First-principles data

compound	space group	case	functional	remark	result
SiC (silicon carbide)	F-43m, no. 216	F interstitial at the C-core 30° Shockley partial dislocation, Burgers vector 1/6⟨112⟩, line along ⟨110⟩, glide plane (111), core structure: glide set, with its core atoms paired along the line, one defect per 12.3 Å of line	dielectric-dependent r2SCAN hybrid on r2SCAN geometries	the same calculation in r2SCAN missed its lab check in Si	binding energy to the dislocation (positive if they attract, Fermi level at mid-gap, charge -1 at the core and +1 in the bulk) 4.16 eV
HfZrO4 (HZO)	Pc, no. 7	Al dopant on a Hf site neighboring a F dopant on an O site, polar orthorhombic phase, Hf and Zr in alternate (001) planes, charge +1, spin 1/2, on the O site with 2 Hf and 1 Zr at a mean 2.11 Å, about C1 symmetry, nucleus: O with 1 Al at 1.88 Å and 2 Zr at 2.05 to 2.22 Å, 2.65 Å from the atom with the most spin	HSE06	a lower, rearranged state exists	principal ¹⁷O hyperfine value (smallest in size) -1.08 MHz; principal ¹⁷O hyperfine value (middle in size) -1.34 MHz; principal ¹⁷O hyperfine value (largest in size) -20.3 MHz; core-polarization part of the isotropic ¹⁷O hyperfine coupling 5.09 MHz